* hexagonal FeZn₂Al₆ in P6̄2m, hexagonal: PBEsol+DMFT maximum PM-phase persistent d-shell moment 0.169 Bohr magnetons, largest instantaneous d-shell moment m_inst 1.611 Bohr magnetons, quasiparticle mass renormalisation 1.095